First-principles data

At the DFT (LDA) level, AgAu4Ni in P4/mmm shows a mean density of states in a window of roughly ±0.2 eV centred on EF of 0.490 states/eV per atom.

At the DFT-r2SCAN level, the (100) surface of BaCuPS4 in I-4 (10.1 Å film) shows a conduction band minimum below the vacuum level of 2.77 eV.

At the DFT-r2SCAN level, Ag5O4PTe in P4/nmm shows a cell length a of 6.988 angstrom and a unit-cell edge length c of 7.383 angstrom.

At the DFT-r2SCAN level, Co2Ti5 in C2/c shows a cell length a of 13.65 angstrom, a cell parameter along the b axis of 5.577 angstrom and a unit-cell edge length c of 5.618 angstrom.